* amorphous In-Ga-Zn oxide (In:Ga:Zn = 5:1:3), O atom (bonded to 3 In and 1 Zn; to 3 In without the defect; 2.52 Å from the defect) at an O vacancy (charge +2; the missing O was bonded to 3 In and 1 Zn; nearest metals Zn at 2.1 Å, In at 2.5 Å, In at 2.8 Å, In at 2.9 Å and Zn at 3.2 Å): HSE06 on r2SCAN geometries (remark: such values missed their lab check; a learned potential made the glass; includes a lasting rearrangement of the glass) C_Q(¹⁷O) 3.59 MHz
* lone silver adatom on suspended monolayer 1H-TaS<sub>2</sub> with a tantalum monovacancy: RPBE on rev-vdW-DF2 geometries (remark: not checked against measurements; leaving the opening costs more) through-sheet diffusion barrier from the deepest site 0.96 eV
* alpha-Al<sub>2</sub>O<sub>3</sub>, hafnium-on-aluminum substitution (Hf<sub>Al</sub>), charge -1, atom: Al with 3 O at 1.81 Å, 2.7 Å from the defect: HSE06 ΔSCF on r2SCAN geometries (remark: such values missed their lab check, which had only other elements) Al 2p XPS chemical shift relative to the defect-free host -1.93 eV
* gaseous W(NH2)⁻, quintet, anion of: amidotungsten: ωB97X-D3(BJ) Hirshfeld charge q(W) -0.68 e, net charge on the amido ligand from Hirshfeld population analysis -0.32 e, spin population (Hirshfeld) of the tungsten atom 3.90, net spin population on the amido moiety in the Hirshfeld scheme 0.10
* conversion of [Co(H<sub>2</sub>O)<sub>6</sub>]²⁺ to dissolved [Co(C<sub>3</sub>H<sub>5</sub>NO<sub>2</sub>S)(H<sub>2</sub>O)<sub>3</sub>] in water with uptake of one C<sub>3</sub>H<sub>5</sub>NO<sub>2</sub>S²⁻ and loss of 3 H<sub>2</sub>O, ligand, in any protonation state: L-cysteinate: ωB97M-V/C-PCM//B3LYP-D4 with no outer waters (remark: the same calculation in ωB97M-V/SMD missed its lab check) log K for binding at 25 °C 29.4
* the gas-phase dissociative electron attachment e⁻ + RuBr2(CO) → RuBr(CO) + Br⁻: ωB97M-V//ωB97X-D3(BJ) (remark: not checked against measurements; a ground state's spin is unsure) thermochemical reaction threshold ΔE(0 K) -0.41 eV
* gas-phase ligand exchange Si(CH3)3(N(CH3)2) + BH3 → SiH(CH3)3 + BH2N(CH3)2: ωB97X-D3(BJ) length of the first reactant's silicon–nitrogen bond undergoing reaction 1.74 Å, Mayer bond order of the reacting Si-N bond in the first reactant 1.07, Hirshfeld charge of Si in the first reactant 0.41 e, length of the reacting B–H bond in the second reactant 1.20 Å, MBO(B–H) for the reacting bond in the second reactant 0.98, net atomic charge of B in the second reactant from Hirshfeld analysis 0.18 e
* fluorinated wurtzite ZnO(10-10), with 11.9 F per nm², reaction Zn(CF3COO)* + F* + CF3COOH(g) → Zn(CF3COO)2* + HF(g) at a top Zn atom (originally bonded to 4 F and 1 O), 1.34 nm² cell: r2SCAN+rVV10 (remark: not checked against measurements; the surface is metastable, as it has a lower form) reaction energy ΔE for taking up the ligand -1.00 eV
* Mo substituting for Pt in free-standing monolayer 1T-PtSe<sub>2</sub>: rev-vdW-DF2 (remark: such values missed their lab check) (+1/0) level relative to the valence band maximum 0.46 eV, (+1/0) level's depth below the conduction band minimum 0.84 eV, ε(+1/0) − E<sub>vac</sub> -5.40 eV, (0/-1) level relative to the valence band maximum 1.24 eV, (0/-1) level's depth below the conduction band minimum 0.07 eV, ε(0/-1) − E<sub>vac</sub> -4.62 eV
* tetragonal polymorph of Hf<sub>0.5</sub>Zr<sub>0.5</sub>O<sub>2</sub> (P42/nmc) with 3.12% of its cation sites taken by Al and 3.12% by Ta, stress-free, one quasi-random Hf15Zr15AlTaO64 cell: r2SCAN+rVV10 mean Bader charge on Al atoms 2.58 e, mean Bader charge on Hf atoms 2.74 e, mean Bader charge on Zr atoms 2.70 e, mean Bader charge on Ta atoms 3.04 e, mean Bader charge on O atoms -1.36 e
* wurtzite AlN doped with 16.7% Lu on the cation sites, (0001) film at -2% biaxial strain, one quasi-random Al40Lu8N48 cell: PBEsol (remark: not checked against measurements) basal-plane static dielectric constant at fixed strain 8.91, static dielectric tensor component ε<sub>33</sub> at fixed strain 10.67
* P21/c monoclinic phase of Hf<sub>0.5</sub>Zr<sub>0.5</sub>O<sub>2</sub> with C dopants occupying 12.5% of cation sites, stress-free, one quasi-random Hf14Zr14C4O64 cell: LDA average low-frequency dielectric constant at constant strain 15.6, minimum principal static dielectric constant (clamped, constant strain) 14.6, intermediate principal static κ at fixed strain 15.5, largest principal static dielectric constant at fixed strain 16.7
* transfer of one chlorine atom from adsorbed Al(N(CH<sub>3</sub>)<sub>2</sub>)Cl<sub>2</sub> to the Al/Ir-terminated IrAl(110) surface leaving adsorbed Al(N(CH<sub>3</sub>)<sub>2</sub>)Cl: rev-vdW-DF2 (remark: this method puts whole depositions too far uphill) reaction energy for separately adsorbed reactants and products 0.00 eV
* Si(100)-(2×1), with one H on each dimer atom, reaction Si-H* + AlMe2Cl → Si-AlMeCl* + CH4 (ligand exchange on a hydrogen-ended surface), 1.18 nm² cell: HSE06-D3(BJ)//r2SCAN+rVV10 with a CCSD(T) cluster correction (remark: not checked against measurements) activation energy from the adsorbed state 1.42 eV, relative energy of the TS (separated reactants = 0) 0.78 eV, reverse activation energy relative to the adsorbed products 1.66 eV, overall barrier for reaction and desorption, taken as the largest uphill energy difference from any earlier to any later state 1.42 eV
* a-InGaO (In:Ga = 1:1), Ga atom (bonded to 4 O; 3.78 Å from the defect) at an O vacancy holding one H (charge +1; as H on metal; the missing O was bonded to 3 In; nearest metals In at 2.0 Å, In at 2.2 Å, In at 2.5 Å, Ga at 3.4 Å and In at 3.4 Å): r2SCAN (remark: such values missed their lab check; a learned potential made the glass) nuclear quadrupole coupling constant C_Q of ⁷¹Ga 33.6 MHz, electric-field-gradient (EFG) asymmetry η 0.39
* wurtzite-structure AlN containing 16.7 at.% zinc and 16.7 at.% hafnium relative to total cations, (0001) film at +2% biaxial strain, one quasi-random Al32Zn8Hf8N48 cell: r2SCAN (remark: the same calculation in r2SCAN+rVV10 missed its lab check) ion-clamped dielectric constant perpendicular to c 5.06, optical dielectric constant along the c-axis 5.29
* 2H-WS2 in P63/mmc, C on S's site, 2H polytype, at the measured lattice, charge -2, atom: S with 3 W at 2.42 to 2.43 Å and 1 C at 2.80 Å, 2.8 Å from the defect: r2SCAN QTAIM atomic charge of S in the ground state -0.70 e, defect-induced change in the Bader charge on sulfur -0.01 e
* polar orthorhombic (Pca21) ZrO2 with Ga on 6.25% of the cation sites and Nb on 6.25% of the cation sites, stress-free, one quasi-random Zr28Ga2Nb2O64 cell, uniform polarization reversal through the tetragonal structure: r2SCAN+rVV10 transition-state cell volume normalised by the number of cation sites 33.80 Å³, calculated E<sub>gap</sub> (at the transition state) 3.69 eV
* splitting of chemisorbed SiH<sub>2</sub>OH into adsorbed SiHOH and a hydrogen adatom on Si-terminated Mo<sub>5</sub>Si<sub>3</sub>(110): optB88-vdW//rev-vdW-DF2 (remark: not checked against measurements) reaction energy for separately adsorbed reactants and products -0.01 eV
* amorphous mixed oxide of indium, gallium and zinc in the atomic proportions 2:2:1, O atom (bonded to 2 In and 1 Ga at 1.81 to 2.09 Å), defect-free, quenched sample 6: r2SCAN (remark: such values missed their lab check; a learned potential made the glass) C_Q(¹⁷O) 5.23 MHz, electric-field-gradient (EFG) asymmetry η 0.15
* AlF/Al<sub>3</sub>Ti(110) adlayer system with Al termination, 1.4 nm² cell: r2SCAN+rVV10//rev-vdW-DF2 (remark: not checked against measurements; at best metastable in rev-vdW-DF2) adsorption energy per adsorbate averaged over the adlayer, 10.7 per square nanometre, negative if bound -2.37 eV, adsorption energy per adsorbate averaged over the adlayer, 12.9 per square nanometre, negative if bound -2.19 eV
* 4H-SiC, platinum-on-silicon substitution (Pt<sub>Si</sub>), on the 2b site with 4 C neighbours at a mean 1.89 Å, with the pure elements as reservoirs: HSE06 (remark: a hybrid suits this metal reservoir poorly; not checked against measurements) E<sub>f</sub>(q = -2, E<sub>F</sub> = E<sub>VBM</sub>) 9.74 eV
* (101) surface of α-cristobalite SiO<sub>2</sub> with 4.9 Q³ silanols/nm², band of the symmetric Si-H stretch of SiH2 bonded to I and O (one mode per cell) at the reacting site before the step O-SiH2I* + H2O → O-SiH2(OH)* + HI (earlier: SiH2I2 binds at O-H and loses I as HI), 1.6 nm² cell: r2SCAN+rVV10 (remark: such values missed their lab check in r2SCAN+rVV10) harmonic wavenumber 2265 1/cm, anharmonic vibrational frequency in the Morse approximation 2187 1/cm, harmonic wavenumber ν̃ of the deuterated analogue (D instead of H) 1619 1/cm
* an O vacancy near the interface of amorphous SiO2 on amorphous InGaZnO4, 4.3 Å into the amorphous SiO2 from interface 2, at a site bonded to 2 Si: HISS (remark: one site in one model; includes a wider rearrangement of the stack; not converged with the cell's size; the same calculation in HSE06 missed its lab check) effective U for charge state +1 -3.60 eV
* gas-phase dissociative electron attachment e⁻ + Hf(OiPr)2 → Hf(OiPr) + OiPr⁻: PBE0-D3(BJ)//ωB97X-D3(BJ) (remark: not checked against measurements) thermochemical reaction threshold ΔE(0 K) 3.44 eV
* GaInZnO<sub>4</sub> in R3m, beryllium-on-indium substitution (Be<sub>In</sub>), ordered model, charge -1, Be relaxed off the site, no free-carrier scattering, 1e20 defects/cm³: HSE06 (partly with r2SCAN force constants) + T-matrix and Boltzmann transport (remark: the same calculation in r2SCAN missed its lab check on dopants that give free carriers; the defect's scattering is probably a little low; the real, disordered material conducts heat much less well) defect contribution to the mean phonon scattering rate at 0.5 THz 0.029 ns⁻¹, defect contribution to the mean phonon scattering rate at 1 THz 0.43 ns⁻¹, defect contribution to the mean phonon scattering rate at 1.5 THz 2.1 ns⁻¹, defect contribution to the mean phonon scattering rate at 2 THz 6.3 ns⁻¹, defect contribution to the mean phonon scattering rate at 3 THz 45 ns⁻¹, defect contribution to the mean phonon scattering rate at 4 THz 94 ns⁻¹
* reaction H<sub>2</sub>O + B(OH)<sub>2</sub>(OB(OH)<sub>2</sub>) → 2 B(OH)<sub>3</sub> in aqueous solution, undissociated molecules at 1 mol/L in pure water, no explicit solvent: r2SCAN-D4/SMD//B3LYP-D4 (remark: checked against only a few measurements) change in Gibbs energy on reaction at 25 °C -19.2 kJ/mol
* Si0.5Ge0.5(100), with OH on each dimer's Si and H on its Ge, on alternate sides of the row, reaction O-H* + SiMe3(NMe2) → O-SiMe3* + HNMe2 (first ligand exchange), 1.22 nm² cell: r2SCAN+rVV10 (remark: this method missed its lab check on barriers; one random arrangement of the alloy) activation energy from the adsorbed state 0.46 eV, saddle-point energy relative to the separated reactants -0.38 eV, reverse activation energy from the adsorbed products 0.96 eV
* clean β-Ga<sub>2</sub>O<sub>3</sub>(010), reaction Ga(CF3COO)* + CF3COOH(g) → Ga(CF3COO)2* + H* (on O) at a top Ga atom (originally bonded to 3 O), 1.37 nm² cell: HSE06-D3(BJ)//r2SCAN+rVV10 (remark: not checked against measurements; a state may be metastable; the surface is metastable, as it has a lower form) reaction energy ΔE for taking up the ligand -2.96 eV
* a-GaZnO (Ga:Zn = 5:1), O atom (bonded to 3 Ga and 1 Zn at 1.86 to 2.08 Å), defect-free, quenched sample 2: HSE06 on r2SCAN geometries (remark: such values missed their lab check; a learned potential made the glass) C_Q(¹⁷O) -1.38 MHz
* layer of Si adatoms on the Si-terminated (110) surface of Mo<sub>3</sub>Si, 1.35 nm² cell: rev-vdW-DF2 (remark: at best metastable in rev-vdW-DF2) Φ(θ = 20.7 nm⁻²) 4.52 eV, mean atoms-in-molecules (Bader) net charge per adsorbate at 20.7 per square nanometre -0.04 e
* c-BAs, migration of the lithium interstitial, path: the lowest for long-range travel, charge +1: r2SCAN (remark: not checked against measurements) E<sub>m</sub>(ΔV/V<sub>0</sub> = -1.5%, hydrostatic strain) 1.425 eV, E<sub>m</sub>(ΔV/V<sub>0</sub> = +1.5%, hydrostatic strain) 1.351 eV, activation energy for migration in the most favorable orientation, (001) biaxial strain of -2% 1.460 eV, activation energy for migration in the most favorable orientation, (001) biaxial strain of +2% 1.309 eV, lowest migration barrier over all orientations with uniaxial stress along [110] giving -1% strain 1.382 eV, lowest migration barrier over all orientations with uniaxial stress along [110] giving +1% strain 1.347 eV